First-principles data

[DFT-LDA] tetragonal AgMgSn (I4/mmm), neutral vacancy on the Mg sublattice, 30-atom supercell, referenced to the pure elements (remark: doubtful: it includes the strain energy of another functional's geometry): energy of formation = 1.3 eV
[PET-OMat-S (machine-learned potential)] triclinic Pd₄Sb₄Zr₃ (P1), neutral vacancy on the Sb sublattice (site 3 of 4), 33-atom supercell, referenced to the pure elements: energy of formation = 2.5 eV
[hybrid DFT (HSE06)] La2Pt3NiIn2 (P3m1), neutral Ni-on-Pt antisite (next to 3 In, 4 La, 1 Ni and 3 Pt), 32-atom cell, from the pure elements (remark: doubtful: it includes the strain energy of another functional's geometry): energy of formation = 1.4 eV
[AM05] cubic Ba₂InO₆Os (Fm3̄m), neutral antisite Ba on the In sublattice, 40-atom supercell, referenced to the pure elements (remark: not the ground state; doubtful: it includes the strain energy of another functional's geometry): energy of formation = -0.2 eV
[r²SCAN+SOC] tetragonal Al₇AuSr₂ (P4mm), neutral Au interstitial, 40-atom supercell, referenced to the pure elements (remark: doubtful: it includes the strain energy of another functional's geometry): energy of formation = 1.0 eV
[DFT (r2SCAN)] rhombohedral LaRbS₂ (R3̄m), neutral vacancy on the S sublattice, 28-atom supercell, referenced to the pure elements: energy of formation = 5.3 eV
[DFT (r2SCAN)] tetragonal CoCu₂Pd₉ (P4/mmm), neutral antisite Pd on the Cu sublattice, 48-atom supercell, referenced to the pure elements (remark: not the ground state; doubtful: the cells may be in different spin or electronic states, so their differences needn't come from the stated change): energy of formation = -0.1 eV
[DFT (PBEsol)] rhombohedral AlAsGa₇Sb₇ (R3m), neutral antisite Sb on the Ga sublattice (site 6 of 7), 48-atom supercell, referenced to the pure elements: energy of formation = 1.9 eV